ScInAlGaO6 (space group #146) by PBE (remark: doubtful: it includes the strain energy of another functional's geometry) → energy of mixing from ScInAl2O6 and ScInGa2O6 in the R3 structure 6.321 meV/atom